WSi2 in I4/mmm, Sn on Si's site, rich limits set by the pure elements or spontaneous vacancies, ignoring other compounds | PBEsol on r²SCAN geometries (remark: not checked against measurements; may not be converged with the cell's size) | solution energy (W-rich, Sn from bulk Sn): 1.66 eV | solution energy (Si-rich, Sn from bulk Sn): 2.33 eV
a-InGaZnO (In:Ga:Zn = 2:1:1), O atom (bonded to 3 In and 1 Ga at 2.00 to 2.26 Å), non-defective cell, melt-quench realization 6 | HSE06 on r²SCAN geometries (remark: such values missed their lab check; a learned potential made the glass) | quadrupole coupling C_Q of ¹⁷O: -1.57 MHz
an O vacancy in amorphous InGaZnO4 (cooled at 270 K/ps), 168-atom sample no. 4 | HISS + transition-state theory with r²SCAN prefactors (remark: a learned potential made the glass; not checked against measurements; corrected for the glass's own relaxation) | log10 of the defect's diffusivity in cm²/s (at 100 °C, Fermi level at the conduction band minimum, with trapping at charge 0): -26.3 | log10 of the defect's diffusivity in cm²/s (at 200 °C, Fermi level at the conduction band minimum, with trapping at charge 0): -20.9 | log10 of the defect's diffusivity in cm²/s (at 300 °C, Fermi level at the conduction band minimum, with trapping at charge 0): -17.4 | log10 of the defect's diffusivity in cm²/s (at 400 °C, Fermi level at the conduction band minimum, with trapping at charge 0): -15.0
bare TiN (100) substrate, N atom (bonded to 2 C and Ta; N-C 1.44 Å, N-Ta 2.06 Å) of intact adsorbed Ta(NMe2)5, at a coverage of 0.86/nm² | RPBE ΔSCF on r²SCAN+rVV10 geometries (remark: not checked against measurements; the hole is probably overscreened in this small cell; a charge-transfer final state, so the main line may lie higher) | core-level N 1s binding-energy shift (relative to N bonded to 2 C and Ta in gaseous Ta(NMe2)5, 1.45, 1.45 and 1.98 Å from its heavy neighbours, after adding the adsorbate-free surface's work function): -2.27 eV
gaseous Ta(NtBu), name: (tert-butylimido)tantalum | ωB97M-V//ωB97X-D3(BJ) (remark: not checked against measurements; spin-contaminated) | vertical ionization energy: 6.89 eV
clean (010)-oriented NiSi surface (Pnma convention, b shorter than a and c), surface Si atom (bonded to 4 Ni and Si, and to Cl of the adsorbate; 0.1 Å above the adsorbate-free surface's top heavy atom; one of 2 alike) beside reacted SOCl2 (split into OS (on Ni and Si) and 2 × Cl (on Si)), at a coverage of 0.89/nm² | PBEsol ΔSCF on r²SCAN+rVV10 geometries (remark: its lab check passed, but had no case like this; the thin slab distorts; the surface is metastable, as it has a lower form; other products may be lower) | core-level Si 2p3/2 binding energy (from the Fermi level, calibrated to one measured line): 99.96 eV | core-level Si 2p3/2 binding-energy shift (relative to the substrate's own line): 0.19 eV
antipolar o-HfO2 (Pbca) with 12.5% of cation sites occupied by La and 6.25% by Mo, stress-free, Hf26La4Mo2O64 SQS supercell, one configuration | r²SCAN+rVV10 | volume per cation site: 34.39 Å³
Au2Be in I4/mmm, r2SCAN structure | r2SCAN | mean Fermi velocity: 13.2 ×10⁵ m/s
F-transfer step from adsorbed MoOF to the Mo(111) surface, MoOF* → MoO* + F* | optB88-vdW//rev-vdW-DF2 (remark: this method puts whole depositions too far uphill) | reaction energy (each species adsorbed separately): 0.24 eV
N_O defect in a-In-Ga-O (In/Ga = 2/1), on a threefold-coordinated O site with Ga (1.92, 1.94 Å) and In (2.06 Å) neighbors in the pristine host | HSE06 (remark: a learned potential made the glass; not checked against measurements, and a related check on crystals missed; a single hole may be bound too weakly; one site in one model) | effective correlation energy U: -0.38 eV
wurtzite GaN in P63mc, interstitial Ti, charge +2, spin 1, about C3v symmetry, nucleus: Ga with 4 N at 1.93 to 2.00 Å, 3.94 Å from the atom with the most spin, mean of 3 alike | PBEsol on HSE06 geometries (remark: the isotropic part lacks core polarization) | isotropic ⁶⁹Ga hyperfine coupling a: -1.53 MHz | axial ⁶⁹Ga hyperfine coupling b (A∥ = a + 2b): -0.27 MHz
gaseous AsH2(OH), name: hydroxyarsine | ωB97X-D3(BJ) | As-H distance (center to ligand): 1.529 Å | As-O distance: 1.794 Å | H-As-H angle: 91 degrees | H-As-O angle: 99 degrees
Ru(0001)-(2×2) with 0.25 ML of O in hcp sites, N atom (bonded to 2 C and Hf; one of 2 alike) of intact adsorbed HfCp(NMe2)3, at a coverage of 0.99/nm² | RPBE ΔSCF on r²SCAN+rVV10 geometries (remark: not checked against measurements; the hole is probably overscreened in this small cell) | core-level N 1s binding-energy shift (relative to N bonded to 2 C and Hf in gaseous HfCp(NMe2)3, after adding the adsorbate-free surface's work function): 0.11 eV
gas-phase dissociation InMe(NMe2)2⁻ → InMe(NMe2) + NMe2⁻ | ωB97M-V//ωB97X-D3(BJ) (remark: not checked against measurements) | dissociation energy at 0 K: 2.56 eV
rutile TiO2 in P42/mnm, point defect v_Ti, charge -1, spin 1/2, about C1 symmetry, nucleus: Ti with 6 O at 1.80 to 2.37 Å, 3.23 Å from the atom with the most spin | HSE06 (remark: this charge is never the stable one; the state is in doubt) | principal ⁴⁷Ti hyperfine value (smallest in size): -0.46 MHz | principal ⁴⁷Ti hyperfine value (middle in size): 0.60 MHz | principal ⁴⁷Ti hyperfine value (largest in size): 0.71 MHz | core-polarization part of the isotropic ⁴⁷Ti hyperfine coupling: -0.08 MHz
amorphous Ta2O5 with 4.7×10¹⁴ OH/cm², H2O adsorbed on a full inhibitor layer of acetylacetone (enol) (bound by Hacac + OH* → C5H7O2* + H2O; 3.1 per nm²), surface cell area 1.27 nm², p = 10 Pa | transition-state theory on ωB97M-V//r²SCAN+rVV10 (remark: r2SCAN+rVV10 missed its lab check on layers' densities and losses; one patch of a glass that a learned potential made; the slab has a lower form) | log10 of the equilibrium fractional coverage by the intact molecule, ignoring reactions (250 °C): -6.7